{"compound": "rhombohedral Mo6AgC", "space_group": "R-3, No. 148", "method": "r²SCAN", "formation energy from the elements [eV/atom]": 0.28}